DFT results

compound, space group, case, functional, energy relative to the R3m order with 14% unlike pairs [meV/atom]
Al₃GaInSb₅, R3m, "R3m configuration, 7% heteroatomic pairs", PET-MAD-S 1.6 (machine-learned potential), -0.300